DFT results

Formula	Space group	Method	Remark	Result
Ru5Si3	#193	DFT-r2SCAN	metallic, and in good metals electrons carry most of the heat	K/G 2.23; longitudinal elastic wave velocity (v_l) 6.61 km s⁻¹; v_t 3.51 km s⁻¹; Debye velocity 3.92 km s⁻¹; Debye temp. 494 K; minimum phonon thermal conductivity 1.4 W/(m K)
Sr2MgPt2Sn3	#8	DFT-r2SCAN	-	density of states at the Fermi level with spin-orbit coupling 0.37 per eV per atom
Sc3RuZn2	P4/mmm	DFT-r2SCAN	metallic, and in good metals electrons carry most of the heat	K/G 1.85; longitudinal elastic wave velocity (v_l) 5.44 km s⁻¹; v_t 3.05 km s⁻¹; Debye velocity 3.39 km s⁻¹; Debye temp. 387 K; minimum phonon thermal conductivity 0.94 W/(m K)
In3AlAs4	#215	r²SCAN with spin–orbit coupling	-	r2SCAN+SOC band gap 0.67 eV